Relaxed structures from a DFT study of interstitial H near the interface of Al2O3 on Si(001)

They can include metastable forms and reference structures, such as a clean host or a free molecule. Learned potentials proposed many of the starting structures, and made any amorphous part.

A periodic cell (Al54H5O93Si104, charge +1), relaxed in r2SCAN:
256
Lattice="10.8885 0 0 0 10.8885 0 0.0498 0.3116 31.9149" pbc="T T T"
O 4.083 7.145 0.078
Si 0.234 5.402 0.522
Si 5.154 5.983 0.545
Si 6.042 10.433 0.509
Si 8.388 2.602 0.583
Si 2.611 3.279 0.614
Si 3.072 8.315 0.639
Si 7.789 8.79 0.627
Si 10.71 0.453 0.673
Si 1.444 7.017 1.788
Si 6.863 7.011 1.836
Si 6.889 1.354 1.853
Si 1.461 1.623 1.884
Si 9.641 4.165 1.871
Si 9.533 9.714 1.887
Si 4.125 4.403 1.965
Si 4.33 9.706 1.98
Si 5.537 2.871 3.129
Si 8.271 5.616 3.138
Si 2.88 0.22 3.184
Si 0.079 8.342 3.164
Si 8.245 0.155 3.345
Si 0.075 2.88 3.321
Si 2.739 5.698 3.307
Si 5.574 8.295 3.354
Si 6.909 4.24 4.51
Si 9.614 6.976 4.549
Si 1.472 9.717 4.515
Si 4.197 1.569 4.58
Si 1.436 4.275 4.641
Si 9.622 1.514 4.663
Si 4.16 6.981 4.662
Si 6.921 9.66 4.693
Si 0.129 0.144 5.947
Si 8.25 2.91 5.947
Si 5.554 5.579 5.928
Si 5.539 0.184 5.966
Si 2.827 2.901 5.956
Si 0.073 5.636 5.962
Si 8.297 8.301 5.992
Si 2.805 8.374 5.952
Si 1.475 1.513 7.314
Si 6.916 1.535 7.324
Si 4.204 4.239 7.308
Si 9.618 4.256 7.316
Si 6.912 6.934 7.317
Si 1.464 6.989 7.312
Si 4.176 9.704 7.322
Si 9.67 9.678 7.317
Si 2.822 0.154 8.689
Si 8.302 0.157 8.66
Si 0.101 2.877 8.662
Si 5.551 2.889 8.676
Si 2.849 5.613 8.652
Si 8.274 5.594 8.69
Si 0.123 8.336 8.688
Si 5.552 8.323 8.66
Si 4.205 1.506 10.015
Si 1.488 4.238 10.001
Si 6.918 4.234 10.045
Si 4.21 6.955 10.04
Si 9.649 6.973 10.022
Si 6.945 9.673 10.014
Si 9.644 1.512 10.053
Si 1.472 9.678 10.068
Si 0.137 5.617 11.346
Si 0.109 0.145 11.434
Si 5.596 0.166 11.355
Si 2.844 2.857 11.355
Si 8.25 2.856 11.405
Si 5.607 5.622 11.413
Si 2.844 8.3 11.403
Si 8.289 8.305 11.398
Si 4.251 4.188 12.68
Si 9.625 4.282 12.662
Si 4.27 9.667 12.682
Si 1.509 1.512 12.757
Si 6.906 1.487 12.809
Si 1.485 6.926 12.767
Si 6.978 6.963 12.827
Si 9.614 9.657 12.789
Si 0.064 2.93 13.982
Si 2.916 5.509 14.02
Si 0.098 8.286 14.125
Si 5.601 8.379 14.124
Si 2.949 11.002 14.05
Si 5.552 2.889 14.159
Si 8.361 5.565 14.175
Si 8.221 10.981 14.189
Si 1.503 4.175 15.343
Si 4.268 6.898 15.335
Si 9.641 1.552 15.358
Si 1.566 9.643 15.358
Si 4.175 1.522 15.543
Si 6.979 4.181 15.542
Si 9.681 6.947 15.598
Si 6.852 9.683 15.692
Si 0.568 0.564 16.384
Si 2.208 2.288 16.581
Si 2.766 8.092 16.637
Si 0.561 5.808 16.701
Si 5.867 5.874 16.729
Si 8.209 2.623 16.876
Si 5.707 0.503 17.021
Si 8.109 8.112 16.964
O 1.622 7 17.134
O 6.972 6.956 17.318
O 7.139 1.373 17.44
H 0.187 0.335 17.813
H 5.204 5.304 17.936
O 3.629 8.643 17.876
O 8.901 3.245 18.202
O 0.411 5.069 18.157
O 2.135 2.381 18.253
O 8.762 8.73 18.294
O 5.23 0.56 18.664
Al 0.895 3.61 19.218
Al 1.603 0.823 19.281
O 1.465 10.003 19.332
Al 7.043 0.861 19.365
Al 3.654 8.193 19.538
O 8.766 0.572 19.676
O 2.273 4.677 19.736
Al 0.993 6.045 19.749
O 0.343 1.995 19.76
O 6.857 2.574 19.844
Al 8.273 3.665 19.784
O 7.846 5.41 19.833
O 5.278 7.357 19.831
Al 8.662 9.552 19.843
O 6.902 9.977 19.935
O 2.142 7.444 20.06
O 5.168 4.454 20.222
Al 6.159 5.88 20.202
O 10.579 7.193 20.155
Al 4.465 0.253 20.305
O 10.771 4.668 20.443
Al 0.787 8.775 20.423
O 2.886 1.014 20.542
O 4.33 9.456 20.594
Al 9.883 1.422 20.721
Al 3.546 4.402 20.839
Al 9.058 6.473 20.751
Al 6.043 8.705 20.835
O 10.105 9.599 20.818
O 7.967 7.953 21.038
Al 5.741 2.901 21.199
O 9.076 2.945 21.253
O 5.734 0.954 21.456
O 4 2.92 21.737
O 6.15 6.265 21.935
Al 2.532 1.933 22.049
O 10.656 0.833 22.127
O 1.459 3.348 22.158
Al 10.441 4.275 22.165
O 3.311 5.49 22.225
O 1.258 9.182 22.184
O 8.94 5.492 22.26
O 6.783 3.632 22.442
O 6.146 9.169 22.608
Al 10.412 9.944 22.598
Al 6.705 10.988 22.821
Al 4.667 6.407 22.866
Al 8.122 8.353 22.855
O 8.364 10.129 22.887
O 0.582 5.579 23.086
Al 8.319 2.967 23.232
Al 2.053 4.665 23.172
Al 7.214 5.465 23.234
O 3.954 7.94 23.18
O 9.903 8.184 23.179
O 1.976 1.037 23.43
Al 2.366 8.685 23.404
O 10.102 3.067 23.547
H 5.971 3.12 23.572
O 7.753 1.371 23.714
Al 0.207 1.559 23.779
Al 10.828 6.958 24.025
O 7.552 7.127 23.996
O 5.409 5.552 24.175
Al 4.908 9.203 24.172
O 5.328 2.859 24.31
O 10.417 10.835 24.332
O 5.616 10.888 24.305
O 7.978 4.311 24.45
O 3.176 9.804 24.538
O 2.868 3.998 24.554
O 1.441 7.77 24.612
Al 8.681 10.886 24.672
Al 4.583 4.299 24.973
Al 2.209 0.381 25.127
Al 5.093 1.389 25.215
O 10.177 6.177 25.449
O 8.15 9.342 25.471
O 0.93 1.861 25.562
O 5.517 8.319 25.61
O 3.439 1.515 25.659
Al 8.785 5.135 25.734
Al 7.249 7.782 25.663
Al 2.173 3.073 26.022
O 8.454 0.741 26.329
Al 1.874 8.35 26.275
O 1.441 10.136 26.39
O 7.594 6.167 26.481
O 1.693 4.884 26.578
O 5.769 1.999 26.735
O 4.39 4.453 26.702
O 3.327 7.375 26.873
O 9.777 4.319 26.978
Al 0.199 5.724 27.041
O 0.672 7.502 27.24
Al 8.143 9.888 27.242
Al 3.136 5.64 27.28
Al 7.276 1.45 27.373
Al 5.015 8.127 27.399
O 7.216 8.366 27.552
Al 0.338 10.962 27.588
O 2.772 2.799 27.705
Al 4.619 2.882 27.831
O 9.879 9.772 27.796
Al 9.591 3.039 28.119
Al 7.51 6.693 28.203
O 7.88 2.738 28.337
O 4.587 9.481 28.342
O 6.984 10.903 28.302
O 10.5 1.551 28.39
O 5.589 6.664 28.371
Al 10.513 8.227 28.477
O 9.301 6.995 28.606
O 0.46 5.394 28.868
O 1.697 11.009 28.853
O 4.363 1.38 28.969
Al 2.619 1.608 28.977
O 5.505 3.842 29.06
O 3.182 5.312 29.093
Al 5.373 10.76 29.163
O 7.873 5.306 29.342
Al 4.933 5.479 29.485
Al 7.171 3.744 29.647
Al 9.685 5.526 29.681
O 9.906 3.595 29.782
Al 1.692 4.542 29.767
O 0.455 8.649 29.877
O 1.579 2.728 29.971
Al 10.789 2.064 30.186
Al 1.372 9.981 30.295
O 5.703 10.859 30.873
O 0.395 0.442 31.032
O 5.569 5.58 31.071
O 7.514 3.255 31.244
O 10.208 6.121 31.236
H 8.248 8.73 31.155
H 3.497 3.023 31.439
O 2.629 9.619 31.389
O 1.588 4.724 31.665
O 9.757 1.969 31.884

A periodic cell (Al54H5O93Si104, charge +1), relaxed in HSE06:
256
Lattice="10.8885 0 0 0 10.8885 0 0.0498 0.3116 31.9149" pbc="T T T"
O 4.07 7.141 0.105
Si 0.231 5.392 0.527
Si 6.035 10.433 0.522
Si 8.387 2.603 0.586
Si 2.598 3.277 0.631
Si 5.145 5.984 0.554
Si 10.701 0.465 0.683
Si 3.058 8.306 0.662
Si 7.779 8.796 0.656
Si 1.434 7.008 1.806
Si 6.887 1.355 1.859
Si 1.448 1.628 1.906
Si 9.634 4.166 1.883
Si 6.85 7.013 1.852
Si 9.526 9.723 1.904
Si 4.12 4.403 1.975
Si 4.321 9.706 1.989
Si 5.534 2.871 3.136
Si 8.263 5.619 3.147
Si 2.874 0.223 3.194
Si 0.072 8.344 3.174
Si 0.065 2.885 3.337
Si 2.735 5.696 3.32
Si 8.238 0.162 3.357
Si 5.565 8.299 3.365
Si 6.904 4.241 4.516
Si 1.468 9.718 4.522
Si 4.194 1.571 4.587
Si 9.607 6.979 4.557
Si 9.614 1.518 4.676
Si 1.431 4.276 4.653
Si 4.153 6.983 4.672
Si 6.915 9.663 4.7
Si 5.55 5.581 5.932
Si 0.126 0.146 5.951
Si 5.535 0.187 5.971
Si 2.823 2.902 5.963
Si 8.243 2.915 5.956
Si 0.069 5.641 5.968
Si 8.292 8.304 5.997
Si 2.8 8.377 5.958
Si 1.473 1.514 7.317
Si 6.911 1.538 7.329
Si 4.201 4.242 7.311
Si 9.615 4.259 7.321
Si 6.909 6.936 7.32
Si 1.46 6.992 7.317
Si 4.173 9.706 7.325
Si 9.667 9.68 7.32
Si 2.82 0.156 8.691
Si 8.301 0.161 8.66
Si 0.099 2.88 8.662
Si 5.548 2.893 8.678
Si 2.848 5.616 8.652
Si 8.272 5.598 8.691
Si 0.121 8.34 8.69
Si 5.55 8.326 8.66
Si 4.203 1.508 10.014
Si 1.488 4.239 9.998
Si 6.917 4.238 10.044
Si 4.209 6.958 10.039
Si 9.647 6.976 10.021
Si 6.945 9.675 10.011
Si 9.644 1.514 10.053
Si 1.471 9.68 10.068
Si 5.599 0.169 11.348
Si 0.139 5.619 11.34
Si 0.11 0.149 11.432
Si 2.842 2.858 11.352
Si 8.25 2.86 11.401
Si 5.607 5.626 11.409
Si 2.844 8.303 11.4
Si 8.29 8.309 11.394
Si 4.25 4.191 12.671
Si 9.627 4.286 12.654
Si 4.273 9.672 12.673
Si 1.51 1.514 12.757
Si 6.906 1.49 12.801
Si 1.485 6.927 12.76
Si 6.979 6.967 12.821
Si 9.615 9.661 12.783
Si 0.063 2.933 13.975
Si 2.917 5.511 14.011
Si 2.956 11.006 14.042
Si 5.551 2.892 14.146
Si 0.099 8.287 14.115
Si 5.604 8.385 14.113
Si 8.366 5.57 14.164
Si 8.224 10.987 14.178
Si 1.504 4.177 15.331
Si 4.274 6.9 15.32
Si 1.575 9.641 15.341
Si 9.644 1.554 15.35
Si 4.181 1.525 15.533
Si 6.983 4.182 15.521
Si 9.686 6.949 15.59
Si 6.859 9.688 15.677
Si 0.581 0.567 16.359
Si 2.211 2.291 16.564
Si 2.771 8.088 16.623
Si 0.565 5.807 16.694
Si 5.874 5.874 16.708
Si 8.207 2.629 16.864
Si 5.722 0.508 17.009
Si 8.11 8.115 16.952
O 1.624 7 17.105
O 6.977 6.957 17.288
O 7.144 1.381 17.428
H 0.204 0.331 17.788
H 5.215 5.301 17.916
O 3.622 8.631 17.869
O 2.126 2.381 18.234
O 8.884 3.26 18.189
O 0.427 5.075 18.155
O 8.747 8.734 18.285
O 5.249 0.552 18.651
Al 0.908 3.615 19.217
Al 1.606 0.829 19.276
O 1.45 10.015 19.34
Al 7.047 0.862 19.364
Al 3.654 8.191 19.531
O 8.77 0.571 19.668
O 2.282 4.679 19.739
Al 0.994 6.045 19.748
O 0.35 2 19.755
O 6.854 2.573 19.84
Al 8.265 3.667 19.775
O 7.844 5.412 19.837
O 5.278 7.356 19.842
Al 8.662 9.553 19.836
O 6.908 9.981 19.946
O 2.137 7.45 20.051
O 5.171 4.457 20.226
Al 6.161 5.883 20.216
O 10.578 7.188 20.154
Al 4.479 0.255 20.291
O 10.784 4.668 20.441
Al 0.784 8.776 20.424
O 2.903 1.022 20.523
O 4.333 9.459 20.576
Al 9.884 1.43 20.709
Al 3.551 4.402 20.845
Al 9.056 6.476 20.752
Al 6.042 8.709 20.837
O 10.096 9.585 20.82
O 7.961 7.948 21.042
Al 5.747 2.901 21.2
O 9.075 2.95 21.234
O 5.739 0.954 21.448
O 4.008 2.917 21.735
O 6.148 6.263 21.945
Al 2.543 1.929 22.038
O 10.647 0.826 22.112
O 1.474 3.344 22.156
Al 10.439 4.281 22.158
O 3.316 5.488 22.231
O 1.252 9.173 22.186
O 8.943 5.493 22.256
O 6.786 3.63 22.445
O 6.134 9.173 22.607
Al 10.408 9.941 22.594
Al 6.703 10.983 22.818
Al 4.668 6.409 22.877
Al 8.127 8.346 22.855
O 8.357 10.119 22.894
O 0.586 5.573 23.088
Al 8.321 2.965 23.224
Al 2.057 4.659 23.171
Al 7.216 5.463 23.236
O 3.949 7.94 23.19
O 9.904 8.18 23.183
O 1.977 1.024 23.407
Al 2.361 8.687 23.409
O 10.102 3.063 23.522
H 5.974 3.119 23.586
O 7.756 1.366 23.704
Al 0.211 1.558 23.755
Al 10.833 6.954 24.025
O 7.551 7.127 23.996
O 5.411 5.551 24.18
Al 4.902 9.206 24.175
O 5.34 2.865 24.324
O 10.415 10.841 24.319
O 5.611 10.891 24.3
O 7.991 4.313 24.445
O 3.169 9.805 24.542
O 2.874 4.01 24.558
O 1.44 7.773 24.617
Al 8.679 10.88 24.667
Al 4.586 4.302 24.98
Al 2.198 0.389 25.117
Al 5.092 1.389 25.214
O 10.191 6.168 25.45
O 0.942 1.872 25.527
O 8.151 9.337 25.471
O 3.437 1.518 25.641
O 5.516 8.324 25.614
Al 8.795 5.136 25.731
Al 7.247 7.784 25.662
Al 2.186 3.069 26.014
O 8.44 0.729 26.326
Al 1.875 8.35 26.278
O 1.441 10.142 26.398
O 7.605 6.17 26.475
O 1.699 4.876 26.589
O 5.762 1.986 26.741
O 4.39 4.448 26.708
O 3.327 7.373 26.883
O 9.779 4.318 26.98
Al 0.206 5.718 27.044
O 0.675 7.499 27.244
Al 8.141 9.885 27.237
Al 3.138 5.636 27.288
Al 7.272 1.44 27.376
Al 5.021 8.123 27.406
O 7.218 8.359 27.549
Al 0.342 10.941 27.614
O 2.78 2.781 27.698
Al 4.621 2.876 27.837
O 9.875 9.764 27.794
Al 9.596 3.033 28.116
Al 7.516 6.686 28.196
O 7.886 2.727 28.334
O 6.987 10.897 28.307
O 10.509 1.546 28.387
O 5.597 6.656 28.368
O 4.602 9.47 28.359
Al 10.509 8.221 28.475
O 9.303 6.988 28.609
O 0.466 5.391 28.872
O 1.698 11.007 28.873
O 4.363 1.375 28.979
Al 2.622 1.604 28.977
O 5.515 3.836 29.063
O 3.188 5.302 29.098
Al 5.379 10.755 29.176
O 7.88 5.299 29.335
Al 4.942 5.473 29.485
Al 7.184 3.737 29.644
Al 9.69 5.519 29.678
O 9.911 3.586 29.775
Al 1.694 4.54 29.774
O 0.439 8.669 29.87
O 1.586 2.729 29.969
Al 10.797 2.062 30.184
Al 1.363 9.982 30.313
O 5.708 10.859 30.884
O 0.395 0.451 31.047
O 5.557 5.592 31.076
O 7.522 3.261 31.245
O 10.212 6.103 31.236
H 8.249 8.734 31.191
O 2.6 9.602 31.416
H 3.477 3.009 31.46
O 1.583 4.718 31.676
O 9.758 1.978 31.891

A periodic cell (Al54H4O93Si104), relaxed in r2SCAN:
255
Lattice="10.8885 0 0 0 10.8885 0 0.0498 0.3116 31.9149" pbc="T T T"
O 4.076 7.147 0.089
Si 0.253 5.394 0.503
Si 5.139 5.975 0.541
Si 6.033 10.437 0.501
Si 8.383 2.606 0.562
Si 2.609 3.274 0.593
Si 7.777 8.787 0.618
Si 10.703 0.455 0.663
Si 3.074 8.317 0.66
Si 6.886 1.356 1.841
Si 1.441 7.009 1.789
Si 6.854 7.004 1.826
Si 1.456 1.622 1.875
Si 9.644 4.164 1.854
Si 9.523 9.711 1.875
Si 4.11 4.395 1.963
Si 4.337 9.705 1.992
Si 5.526 2.863 3.121
Si 8.266 5.608 3.124
Si 2.87 0.214 3.179
Si 0.066 8.334 3.155
Si 8.234 0.149 3.335
Si 0.064 2.872 3.312
Si 2.728 5.688 3.308
Si 5.572 8.284 3.356
Si 6.9 4.232 4.498
Si 9.601 6.967 4.542
Si 1.46 9.707 4.507
Si 4.186 1.56 4.575
Si 1.421 4.264 4.639
Si 9.611 1.504 4.655
Si 4.15 6.971 4.659
Si 6.914 9.652 4.69
Si 0.114 0.131 5.94
Si 8.234 2.897 5.938
Si 5.542 5.564 5.922
Si 2.789 8.361 5.945
Si 5.524 0.171 5.961
Si 2.812 2.887 5.953
Si 0.056 5.624 5.959
Si 8.284 8.289 5.989
Si 1.459 1.498 7.309
Si 6.9 1.522 7.317
Si 4.191 4.224 7.303
Si 9.598 4.241 7.311
Si 6.896 6.92 7.312
Si 1.448 6.976 7.308
Si 4.158 9.689 7.316
Si 9.657 9.664 7.314
Si 2.831 5.594 8.645
Si 2.801 0.135 8.686
Si 8.283 0.141 8.654
Si 0.078 2.858 8.654
Si 5.535 2.873 8.674
Si 8.253 5.577 8.688
Si 0.105 8.319 8.687
Si 5.531 8.304 8.654
Si 4.184 1.488 10.008
Si 1.461 4.22 9.99
Si 6.899 4.216 10.048
Si 4.189 6.933 10.035
Si 9.626 6.956 10.019
Si 6.924 9.654 10.004
Si 9.626 1.491 10.051
Si 1.452 9.658 10.071
Si 5.571 0.14 11.345
Si 2.809 2.833 11.341
Si 0.114 5.597 11.342
Si 0.084 0.121 11.439
Si 8.235 2.836 11.405
Si 5.579 5.6 11.414
Si 2.818 8.269 11.402
Si 8.264 8.288 11.392
Si 4.199 4.169 12.665
Si 9.613 4.261 12.666
Si 4.247 9.635 12.672
Si 1.487 1.488 12.758
Si 6.884 1.46 12.793
Si 1.455 6.9 12.774
Si 6.954 6.947 12.823
Si 9.588 9.628 12.795
Si 0.055 2.912 13.995
Si 2.872 5.477 14.034
Si 2.918 10.956 14.038
Si 5.5 2.854 14.112
Si 0.067 8.251 14.142
Si 5.571 8.354 14.126
Si 8.341 5.551 14.166
Si 8.195 10.96 14.185
Si 9.617 1.534 15.348
Si 4.221 6.88 15.332
Si 1.483 4.143 15.393
Si 1.527 9.624 15.37
Si 4.15 1.475 15.507
Si 6.908 4.168 15.465
Si 9.662 6.905 15.629
Si 6.825 9.662 15.691
Si 0.525 0.544 16.408
Si 2.22 2.234 16.595
Si 5.819 5.839 16.709
Si 2.728 8.069 16.656
Si 8.132 2.637 16.788
Si 0.534 5.762 16.777
Si 5.675 0.482 17.022
Si 8.071 8.083 16.966
O 1.594 6.971 17.171
O 6.935 6.918 17.274
O 7.1 1.38 17.394
H 0.13 0.26 17.813
H 5.17 5.246 17.91
O 3.625 8.631 17.862
O 8.739 3.351 18.087
O 0.391 5.023 18.235
O 2.318 2.294 18.25
O 8.694 8.71 18.303
O 5.239 0.542 18.659
Al 1.722 0.812 19.315
Al 7.087 0.889 19.317
Al 1.042 3.626 19.279
O 1.508 9.999 19.317
Al 3.7 8.223 19.539
O 8.822 0.599 19.571
O 2.47 4.695 19.585
O 0.446 1.999 19.658
Al 8.164 3.718 19.7
O 7.873 5.498 19.799
Al 1.1 6.047 19.82
O 5.331 7.402 19.783
Al 8.668 9.604 19.827
O 6.829 2.539 19.895
O 6.917 10.054 19.978
O 10.618 7.165 20.128
O 2.198 7.465 20.082
Al 6.2 5.945 20.232
O 5.28 4.487 20.271
Al 4.559 0.263 20.356
Al 0.81 8.781 20.416
O 2.968 0.985 20.583
Al 9.93 1.524 20.593
O 4.378 9.464 20.613
O 0.301 4.661 20.652
Al 9.046 6.592 20.739
Al 3.645 4.427 20.796
O 10.113 9.576 20.78
O 9.253 3.114 20.922
Al 6.085 8.72 20.869
O 7.953 8.019 21.034
Al 5.809 2.901 21.37
O 5.731 0.968 21.582
O 4.009 2.953 21.716
O 6.114 6.366 21.947
O 10.669 0.863 21.997
Al 2.672 1.834 22.141
Al 10.238 4.292 22.138
O 3.238 5.468 22.192
O 8.938 5.613 22.227
O 1.253 9.181 22.164
O 6.994 3.746 22.366
O 1.419 3.048 22.484
Al 10.409 9.996 22.558
O 6.183 9.151 22.653
Al 4.595 6.411 22.86
Al 8.11 8.394 22.885
O 8.381 10.17 22.897
Al 6.669 10.967 22.928
Al 1.999 4.578 23.177
O 0.508 5.466 23.181
Al 7.177 5.498 23.239
O 3.919 7.975 23.177
O 9.899 8.204 23.159
O 2.101 0.763 23.377
O 9.853 3.032 23.437
Al 2.316 8.698 23.426
Al 0.274 1.699 23.581
Al 8.063 2.964 23.579
O 7.673 1.304 23.909
Al 10.79 6.934 24.003
O 7.574 7.15 24.032
O 5.399 5.576 24.139
O 5.383 2.794 24.232
O 10.47 10.926 24.239
Al 4.854 9.16 24.261
O 5.481 10.837 24.326
O 2.935 4.039 24.539
O 7.896 4.407 24.583
O 1.393 7.739 24.585
Al 8.766 10.906 24.707
O 3.084 9.622 24.801
Al 4.693 4.206 24.883
Al 2.128 0.397 25.131
Al 5.048 1.425 25.172
O 0.958 2.004 25.341
O 10.153 6.251 25.489
O 8.192 9.375 25.513
O 3.395 1.484 25.695
Al 7.28 7.817 25.695
O 5.548 8.31 25.658
Al 8.781 5.215 25.809
Al 2.22 3.103 25.954
Al 1.935 8.435 26.19
O 8.558 0.752 26.4
O 1.327 10.214 26.408
O 1.716 4.918 26.547
O 7.591 6.228 26.548
O 4.437 4.438 26.648
O 5.768 1.971 26.727
O 3.358 7.39 26.86
O 9.804 4.364 26.997
Al 0.251 5.785 27.019
Al 3.19 5.644 27.2
O 0.736 7.565 27.227
Al 7.292 1.468 27.348
Al 8.171 9.915 27.294
Al 5.008 8.138 27.424
O 7.24 8.415 27.61
O 2.759 2.835 27.684
Al 0.308 10.943 27.671
Al 4.629 2.903 27.782
O 9.873 9.768 27.912
Al 9.613 3.057 28.101
O 7.9 2.768 28.307
Al 7.526 6.75 28.254
O 6.998 10.947 28.322
O 10.532 1.578 28.396
O 5.611 6.703 28.413
O 4.587 9.499 28.364
Al 10.576 8.218 28.497
O 9.335 7.015 28.628
Al 2.626 1.627 28.939
O 0.485 5.425 28.86
O 1.711 11.017 28.881
O 4.363 1.41 28.959
O 5.524 3.851 29.035
O 3.209 5.318 29.044
Al 5.377 10.797 29.148
O 7.886 5.335 29.371
Al 4.943 5.479 29.465
Al 7.188 3.761 29.618
Al 1.728 4.55 29.709
Al 9.709 5.535 29.666
O 9.922 3.61 29.775
O 0.514 8.632 29.911
O 1.602 2.742 29.968
Al 10.812 2.088 30.18
Al 1.4 9.988 30.313
O 5.686 10.878 30.872
O 0.395 0.449 31.03
O 5.538 5.56 31.074
H 8.239 8.725 31.148
O 7.514 3.248 31.22
O 10.214 6.121 31.236
H 3.514 3.002 31.445
O 2.634 9.654 31.442
O 1.606 4.728 31.645
O 9.757 1.976 31.881
